{"formula": "K on Ta's site in amorphous Ta50Si20N30", "case": "mean over sites", "xc": "RPBE on r²SCAN geometries", "remark": "not checked against measurements; a learned potential made the glass; some hops end in hardly any well; only 1 site gave a value; sites were chosen for an easy hop of the host's atom", "Em into a neighbouring V_Ta [eV]": 0.83, "excess activation energy of vacancy-mediated hopping over Ta's own (hop barrier difference less vacancy binding) [eV]": -1.79}
{"formula": "Pt at an Ta site in a-Ta39Al14N47", "case": "mean of the per-site values", "xc": "r2SCAN", "remark": "not checked against measurements; a learned potential made the glass; some hops don't start from their lowest state; sites were chosen for an easy hop of the host's atom", "Em into a neighbouring V_Ta [eV]": 1.16}
{"formula": "Ga at an Ta site in a-Ir45Ta55", "case": "mean of the per-site values", "xc": "RPBE on r²SCAN geometries", "remark": "not checked against measurements; a learned potential made the glass; some hops end in hardly any well; only 2 sites gave a value; sites were chosen for an easy hop of the host's atom", "Em into a neighbouring V_Ta [eV]": 0.10}